{"compound": "amorphous In-Ga-Zn oxide (In:Ga:Zn = 5:1:3)", "system": "O atom (neighbours Ga at 1.84 Å (which has 4 O), Ga at 1.91 Å (3 O), In at 2.16 Å (6 O); 3.09 Å from the defect) at an O vacancy (charge 0; the missing O was bonded to 2 In, 1 Ga and 1 Zn; nearest metals Ga at 1.7 Å, Zn at 1.7 Å, In at 2.5 Å, In at 3.0 Å and Ga at 3.5 Å)", "method": "r2SCAN ΔSCF", "remark": "not checked against measurements; a learned potential made the glass", "core-level O 1s binding-energy shift (relative to its element's mean in the defect-free film) [eV]": -0.22}
{"compound": "RhSi", "space_group": "Pnma", "system": "randomly placed Rh atoms on Si sites, 6.0 per 100 lattice sites, or 12% of the Si sites, atoms at rest, averaged over directions", "method": "LDA + Kubo-Greenwood on PBEsol geometries", "remark": "not checked against measurements; the host has few or slow carriers, so it may be off severalfold; many defects may have changed form on relaxing; a cell changed shape, which a film might not allow", "residual resistivity [μΩ cm]": 241, "residual resistivity per defect concentration [μΩ cm per % of sites]": 40}
{"compound": "amorphous Ga-Zn oxide (Ga:Zn = 1:2)", "system": "Zn atom (neighbours O at 1.91, 1.93, 2.05 and 2.08 Å; nearest metal Zn at 2.92 Å; 4.96 Å from the defect) at an O vacancy holding one H (charge 0; as H on metal; the missing O was bonded to 2 Ga and 2 Zn; nearest metals Ga at 1.8 Å, Zn at 2.6 Å, Zn at 2.8 Å, Zn at 3.3 Å and Ga at 3.4 Å)", "method": "LAK on r2SCAN geometries", "remark": "not checked against measurements; a learned potential made the glass; the isotropic part lacks core polarization; this form is never the stable one in HSE06", "isotropic ⁶⁷Zn hyperfine coupling [MHz]": -9.0, "principal ⁶⁷Zn hyperfine value (smallest in size) [MHz]": -8.4, "principal ⁶⁷Zn hyperfine value (middle in size) [MHz]": -8.9, "principal ⁶⁷Zn hyperfine value (largest in size) [MHz]": -9.5}
{"compound": "SiH3 adsorbate on NiSi2(111), Si-terminated", "method": "optB88-vdW//rev-vdW-DF2", "remark": "the same calculation in rev-vdW-DF2 missed its lab check", "formation energy (against SiH4(g) and H2(g)) [eV]": -0.67}